OFR2 gives Al2Ge2Se3S in Fmm2, No. 42 a density of states within about 0.4 eV of the Fermi level of 0.217 states/eV per atom. HISS gives Ta2Mn in I4/mcm a density of states within about 0.4 eV of the Fermi level of 0.586 states/eV per atom, a spin polarisation near the Fermi level of 15.34 % and a largest spin moment on one atom of 3.462 μB. r2SCAN predicts that B2 PdAl in Pm-3m has a density of states within about 0.4 eV of the Fermi level of 0.305 states/eV per atom. HSE06 predicts that In2AuSc3 in P4/mmm, No. 123 has a density of states within about 0.4 eV of the Fermi level of 0.584 states/eV per atom. r2SCAN+SOC gives Ti3C2Ta in P6_3/mmc, No. 194 a density of states within about 0.4 eV of the Fermi level of 0.582 states/eV per atom. LDA predicts that TiMoGeC3 in P3m1 has a density of states within about 0.4 eV of the Fermi level of 0.193 states/eV per atom. PBEsol predicts that Zr4Ta3TiGe4 in I-42m has a density of states within about 0.4 eV of the Fermi level of 0.530 states/eV per atom, a shear modulus (Hill average) of 70.92 GPa, a Young's modulus (Hill average) of 185.1 GPa, an elastic constant C11 of 344.4 GPa, an elastic constant C12 of 38.66 GPa and an elastic constant C13 of 83.24 GPa. revTPSS gives Ag4Sc3Y in Im-3m, No. 229 a density of states within about 0.4 eV of the Fermi level of 0.936 states/eV per atom. BEEF-vdW predicts that Hf4S2Se5Te in P3m1 has a density of states within about 0.4 eV of the Fermi level of 0.200 states/eV per atom. r2SCAN+rVV10 gives Sn2InMg9 in P4/mmm, No. 123 a density of states within about 0.4 eV of the Fermi level of 0.359 states/eV per atom. LDA gives Al6Ga3ZrHf2 in Fmmm, No. 69 (under 6 GPa pressure) a density of states within about 0.4 eV of the Fermi level of 0.308 states/eV per atom. r2SCAN predicts that In3AuCu2Ni3Pd3 in P-1, No. 2 (remark: doubtful: the average over energy may be far from the value at the Fermi level itself, and can even change the other way) has a density of states within about 0.4 eV of the Fermi level of 0.379 states/eV per atom. r2SCAN predicts that TaAs2 in P6_222, No. 180 has a density of states within about 0.4 eV of the Fermi level of 0.499 states/eV per atom and a highest zone-centre vibration of the computed cell of 211.0 cm⁻¹. r2SCAN+rVV10 predicts that PtCoRuV in P-1, No. 2 has a density of states within about 0.4 eV of the Fermi level of 0.729 states/eV per atom. revTPSS predicts that BiAu4In4Sb3 in P-43m, No. 215 (remark: doubtful) has a density of states within about 0.4 eV of the Fermi level of 0.541 states/eV per atom. rSCAN gives PdTa5 in Cmmm, No. 65 a density of states within about 0.4 eV of the Fermi level of 0.866 states/eV per atom. vdW-DF3-opt1 gives GaTi3N in Pm-3m, No. 221 a density of states within about 0.4 eV of the Fermi level of 1.063 states/eV per atom and a highest zone-centre vibration of the computed cell of 669.6 cm⁻¹. r2SCAN+SOC gives Zn2Ru3Ta in P4/mmm, No. 123 a density of states within about 0.4 eV of the Fermi level of 0.704 states/eV per atom. r2SCAN predicts that Pt2PdAl in P4/mbm has a density of states within about 0.4 eV of the Fermi level of 0.572 states/eV per atom. OFR2 gives HfZrPd3Ag in Imm2 a density of states within about 0.4 eV of the Fermi level of 0.412 states/eV per atom. r2SCAN gives Ni2V2CaBaSb4 in C222, No. 21 a density of states within about 0.4 eV of the Fermi level of 0.561 states/eV per atom, a spin polarisation near the Fermi level of 17.78 %, a highest zone-centre vibration of the computed cell of 271.3 cm⁻¹, a largest spin moment on one atom of 2.069 μB and an energy of mixing from BaVNiSb2 and CaVNiSb2 in the I-4m2 structure of 19.69 meV/atom. HSE06 gives CuS in P6_3mc, No. 186 (ε_biax = -2.4% in the (0001) plane) a density of states within about 0.4 eV of the Fermi level of 0.589 states/eV per atom and a mean in-plane stress, positive in tension of -1.756 GPa. WC gives Al3Fe2Mn in P4/mmm, No. 123 a density of states within about 0.4 eV of the Fermi level of 0.984 states/eV per atom, a spin polarisation near the Fermi level of -52.96 % and a largest spin moment on one atom of 2.138 μB. PBEsol predicts that Pt6SnPb5 in R32 has a density of states within about 0.4 eV of the Fermi level of 0.442 states/eV per atom. WC predicts that Ni9InSb2 in P-3m1 has a density of states within about 0.4 eV of the Fermi level of 0.696 states/eV per atom. optB88-vdW predicts that Ni2RuFeY4 in I4/mmm, No. 139 has a density of states within about 0.4 eV of the Fermi level of 0.653 states/eV per atom. optB88-vdW predicts that LaTi2Pd2 in Fmmm has a density of states within about 0.4 eV of the Fermi level of 1.153 states/eV per atom. optB86b-vdW gives AuAgTi4Zr6 in I4/mmm, No. 139 a density of states within about 0.4 eV of the Fermi level of 1.184 states/eV per atom. WC predicts that Zr6CO5 in P4/mmm, No. 123 has a density of states within about 0.4 eV of the Fermi level of 0.320 states/eV per atom. LDA predicts that RhZrZn in P4/nmm, No. 129 has a density of states within about 0.4 eV of the Fermi level of 0.629 states/eV per atom. WC gives SnSc3O in Pm-3m, No. 221 a density of states within about 0.4 eV of the Fermi level of 0.950 states/eV per atom. r2SCAN+SOC gives Mo4CaBaO8 in Amm2, No. 38 (uniaxial strain ε = +1.2% along [001]) a density of states within about 0.4 eV of the Fermi level of 0.303 states/eV per atom, an energy relative to the unstrained cell of 1.449 meV/atom and a uniaxial stress, positive in tension of 3.172 GPa.